Simulation summary

monoclinic K<sub>3</sub>Pd<sub>4</sub>Bi<sub>4</sub> (Pm) / r2SCAN+rVV10, from the Fermi surface / directionally averaged Drude plasma energy 2.17 eV
trigonal Th<sub>4</sub>Si<sub>3</sub>Te<sub>2</sub> (P-3m1) / r2SCAN, from the Fermi surface / directionally averaged Drude plasma energy 3.58 eV
tetragonal La<sub>4</sub>Zn<sub>3</sub>Sb<sub>8</sub> (P-42m) / r2SCAN+rVV10, from the Fermi surface / directionally averaged Drude plasma energy 4.23 eV
tetragonal YAgSb<sub>2</sub> (P4/nmm) / r2SCAN+rVV10, from the Fermi surface / directionally averaged Drude plasma energy 4.58 eV
orthorhombic Hf<sub>4</sub>Al<sub>11</sub>Si (Pmmm) / r2SCAN+rVV10, from the Fermi surface / directionally averaged Drude plasma energy 4.44 eV
orthorhombic V<sub>3</sub>AsN (Cmcm) / r2SCAN+rVV10, from the Fermi surface / directionally averaged Drude plasma energy 3.05 eV
monoclinic Y<sub>4</sub>C<sub>4</sub>I<sub>3</sub> (C2/m) / r2SCAN+rVV10, from the Fermi surface / directionally averaged Drude plasma energy 2.87 eV
orthorhombic FeNiPtGe (Pmmm) / r2SCAN, from the Fermi surface / directionally averaged Drude plasma energy 2.17 eV
cubic Pt<sub>2</sub>MnAl (Fm-3m) / r2SCAN, from the Fermi surface / directionally averaged Drude plasma energy 5.23 eV
rhombohedral Ba<sub>2</sub>Cd<sub>2</sub>P (R-3m) / r2SCAN, from the Fermi surface / directionally averaged Drude plasma energy 2.84 eV
tetragonal LuTe<sub>5</sub> (P4/nmm) / r2SCAN+rVV10, from the Fermi surface / directionally averaged Drude plasma energy 6.95 eV
cubic WAl<sub>12</sub> (Im-3) / r2SCAN, from the Fermi surface / directionally averaged Drude plasma energy 3.57 eV